DFT results

Within HISS, HfZrW₂C₄ (P2/m, monoclinic) is found to have a volume per atom of 11.1 A^3/atom.
Within r2SCAN meta-GGA, La₄PdO₇ (C2/m, monoclinic) (ε = -4.5% along [100], all other strain components zero) (remark: doubtful) is found to have a m_e* of 0.47 m_e.
PdCrSe4 (P2/m) (no spin) was studied in mBEEF, where its density of electronic states g(E) within roughly 0.4 eV on either side of the Fermi level equals 0.764 states/eV per atom.
Within r2SCAN meta-GGA, Ni₂PdSn₂ (P3m1, trigonal) (biaxially strained by +0.5% in the (0001) plane) is found to have a lattice parameter along the a axis of 4.249 Å, a c lattice constant of 5.252 Å, a calculated density of 9.326 g cm⁻³, a mean nearest-neighbor separation of 2.548 Å, a minimum distance from Sn to its nearest neighbors of 2.457 Å and a largest Sn–ligand distance in the first coordination shell of 2.879 Å.
Within PET-OMAD-S (machine-learned potential), InAs4Al2N7 (R3m) is found to have a formation enthalpy of 0.15 eV per atom.
Within r2SCAN meta-GGA, ZnInAlSeTe₃ (P1, triclinic) is found to have a m_h* (harmonic average over directions) of 0.302 m_e.
Within DD-RSH-CAM, Cs₄NaLiB₂P₄ (Cm, monoclinic) is found to have a calculated smallest direct gap of 3.199 eV and a median ħω of optical transitions of 5.806 eV.
Ti₄IrCo (P4/mmm, tetragonal) ([100], [001] shear strain component = +1.2%) was studied in GGA-PBEsol (remark: doubtful), where its largest local magnetic moment (spin contribution) equals 0.301 μ_B.